First-principles data

CdZn3S3Se (space group P3m1) / WC / min. optical phonon freq. at Γ (imag. as negative) 29.26 1/cm
Gd2Pd6In (space group P-3m1), +1.5% uniaxial strain along [0001], other dimensions held / DFT-PBEsol / magnetization M 1.6 μB/atom
hexagonal Ta₄SiC₂P (space group P-6m2) / PET-OMat-S (machine-learned potential) (remark: without LO-TO splitting) / ω_max(Γ) 625 1/cm
tetragonal ScRhGaAl₄ (space group P4/mmm) / PET-OMat-S (machine-learned potential) (remark: without LO-TO splitting) / ω_max(Γ) 353 1/cm
Ca2CrNbO6 (space group C2/m) / MACE-MPA-0+D3(BJ) (machine-learned potential) / min. optical phonon freq. at Γ (imag. as negative) 81.39 1/cm
Y3VO6 (space group R3) / DFT (r2SCAN) / magnetization M 0.2 μB/atom
monoclinic Fe₂Co₃Pd₄ (space group C2/m) / EAM (force field) (remark: without LO-TO splitting) / ω_max(Γ) 247 1/cm
triclinic Ag₃AuCd₂O₈ (space group P-1), ε_biax = -3.6% in the (010) plane, all other strains zero / DFT (r2SCAN) (remark: doubtful) / conduction-band effective mass 2.15 m_0
rhombohedral ScTi₂VO₆ (space group R3), ordered R3 structure with 25% unlike-atom pairs / DFT-PBEsol / DOS within ~0.4 eV of E_F 0.482 states/eV per atom / near-E_F spin polarization -5.76 % / largest atomic spin magnetic moment 1.881 Bohr magnetons
trigonal CsInMo₂O₈ (space group P-3m1) / DFT (r2SCAN) (remark: doubtful) / conduction-band effective mass 3.11 m_0
1T-VTe₂ (space group P-3m1), AFM stacking of FM (10-10) layers / HSE06+D3(BJ) / calculated energy band gap 0.0 eV
tetragonal Cu₂ZnVS₄ (space group I-4) / PET-OMat-S (machine-learned potential) / polycrystalline shear modulus in the Voigt-Reuss-Hill approximation 23.52 GPa / E_VRH 64.03 GPa / single-crystal elastic constant C11 96.40 GPa / single-crystal elastic constant C12 66.64 GPa / single-crystal elastic constant C13 67.57 GPa / single-crystal elastic constant C33 95.82 GPa
C15 ZrMn₂ / DFT-PBEsol / cell volume per atom 14 Å³ per atom
trigonal CaScMn₂Ge₂ (space group P-3m1) / MACE-MPA-0 (machine-learned potential) (remark: without LO-TO splitting) / ω_max(Γ) 218 1/cm
TiTaNiCu2 (space group P4/nmm), -1.2% biaxial strain in the (110) plane / DFT (r2SCAN) / strain perpendicular to the (110) plane 0.999 %
hexagonal ZrPdSi (space group P-62m) / SG4 / cell volume per atom 16 Å³ per atom